compound & case & theory & QTAIM charge of Sr [e] & atomic moment of strontium by Hirshfeld analysis [μ_B] & total magnetisation [μ_B] & minimum Sr–S separation [angstrom] & minimum Sr–Nb separation [angstrom] & sheet distortion energy (E_dist) [eV] \\
\hline
single Sr atom on suspended single-layer 1H-NbS2 with one V_S in the top face & TS for passing through the sheet & rev-vdW-DF2 & 1.41 & 0.00 & 0.0 & 2.72 & 3.31 & 5.62 \\